Computed values

DFT-r2SCAN predicts that AlGa$_{5}$P$_{4}$As$_{2}$ (Cm, monoclinic) has a calculated smallest direct gap of 1.792 eV.

DFT-PBEsol predicts that Bi$_{2}$VMnBr$_{2}$ (Pm, monoclinic) (remark: not the ground state) has a density of states within about 0.2 eV of the Fermi level of 0.666 states/eV per atom, a spin polarisation near the Fermi level of 10.49 % and a largest spin moment on one atom of 3.849 μB.

PBE+D3(BJ) predicts that antimony selenide (Pnma, orthorhombic) (uniaxial strain ∥ [010]: +3%, transverse dimensions constant) has a hole mass (harmonic mean over directions) of 0.412 m_e, an energy relative to the unstrained cell of 5.514 meV/atom and a uniaxial stress, positive in tension of 2.221 GPa.

Stillinger-Weber (force field) predicts that Cd2STe (Cm) has a volume of 29 Å³/atom.